Task: estimate the transition-state theory on HSE06-D3(BJ)//r2SCAN+rVV10 result for the reaction Ru(PhEt)(Et-chd) → Ru(PhEt)* + Et-chd (Ru(PhEt)(Et-chd) = (1-ethyl-1,4-cyclohexadiene)(ethylbenzene)ruthenium) on bare amorphous HfO2 (1.19 nm² cell, gas at 10 Pa) (remark: not checked against measurements; one patch of a glass that a learned potential made).
Answer: EA (Arrhenius) for volatile product desorption at 250 °C 1.02 eV and log10(k_des/s⁻¹) of the gaseous product at 250 °C 7.0

Q: What does transition-state theory on ωB97M-V//r2SCAN+rVV10 give for the reaction [C2H3O2]* + CoCp(CO)2 → [C2H3O2]Co(C5H5)(CO)* + CO (CoCp(CO)2 = dicarbonyl(cyclopentadienyl)cobalt) at a full inhibitor layer of acetic acid (bound by AcOH + OH* → C2H3O2* + H2O; 3.4 per nm²) on amorphous SiO2 with 4.1 OH per nm² (1.45 nm² cell, gas at 10 Pa) (remark: not checked against measurements; one patch of a glass that a learned potential made; the slab has a lower form; with estimated vibrations)?
A: The EA (Arrhenius) for volatile product desorption at 250 °C is 0.20 eV and the log10(k_des/s⁻¹) of the gaseous product at 250 °C is 12.9.

Task: estimate the transition-state theory on r2SCAN+rVV10 result for the reaction Mo(C6H6)(C6H6·H)* + H2 → Mo(C6H6·H)(H2)* + C6H6 (with the co-reactant's H-H bond parted) on β-Si3N4(0001) with 6.0 OH and 6.0 NH per nm², carrying the product of O-H* + Mo(C6H6)2 → O-Mo(C6H6)(C6H6·H)* (1.50 nm² cell, gas at 10 Pa) (remark: not checked against measurements; the slab has a lower form).
Answer: EA (Arrhenius) for volatile product desorption at 250 °C 0.25 eV, log10 of the pre-exponential factor for product desorption in s⁻¹ at 250 °C 14.7 and log10(k_des/s⁻¹) of the gaseous product at 250 °C 12.3